Within MACE-MPA-0 (machine-learned potential), ThCuSbO (P4/nmm) is found to have an E_form of -1.8 eV atom⁻¹.

Sc3Ag2In (P4/mmm) was studied in DFT (r2SCAN), where its DOS within ~0.2 eV of E_F equals 0.716 states/eV per atom, its arithmetic mean of the Voigt and Reuss shear moduli equals 36.95 GPa, its modulus of elasticity (Hill average) equals 96.58 GPa, its second-order elastic constant C11 equals 113.8 GPa, its second-order elastic constant C12 equals 64.73 GPa and its second-order elastic constant C13 equals 71.90 GPa.

LaAlC (Cmcm) was studied in DFT-PBEsol, where its calculated band-gap energy equals 0.0 eV.

Co2Al3 (P-3m1) (-2% equibiaxial strain in (11-20)) was studied in WC, where its DOS within ~0.2 eV of E_F equals 0.755 states/eV per atom.

Sc6PtSe2 (P-62m) was studied in HISS+SOC, where its calculated band-gap energy equals 0.0 eV.

TiRuPt2Si5 (P3m1) (ε_[0001] = -1.5%, uniaxial) was studied in DFT (r2SCAN), where its lattice constant a equals 4.027 Å, its unit-cell edge length c equals 10.15 Å, its mass per unit volume equals 7.913 g cm⁻³, its ⟨d_NN⟩ equals 2.456 Å, its shortest bond length from Pt to its first coordination sphere equals 2.478 Å and its distance from Pt to its farthest first-shell neighbor equals 2.592 Å.

Within DFT-PBEsol, GaVSe4 (Pnc2) is found to have an average volume per atom of 20 Å³ per atom.

carbon disulphide (CS2) (Cmce) (pressurized to 2 GPa) was studied in DD-r2SCANH, where its calculated band-gap energy equals 4.5 eV.

Within DFT (r2SCAN), PbAg2GeO4 (I222) is found to have a lattice constant a of 5.946 Å, a lattice parameter b of 6.036 Å, a unit-cell edge length c of 6.615 Å, a mass per unit volume of 7.827 g cm⁻³, a ⟨d_NN⟩ of 2.008 Å and a shortest bond length from Ag to its first coordination sphere of 2.266 Å.

Within DFT (r2SCAN), ordered PbMgS0.5Se1.5 (P4mm) (pressurized to 4.5 GPa) is found to have an average volume per atom of 23 Å³ per atom.

Within PET-MAD-S 1.6 (machine-learned potential), MoPt4 (I4/m) (-1.2% equibiaxial strain in (001)) is found to have an average volume per atom of 15 Å³ per atom.

Cs2NiRhS4 (P2/c) (ε_[010] = -3%, uniaxial) was studied in DFT (r2SCAN), where its calculated band-gap energy equals 0.0 eV.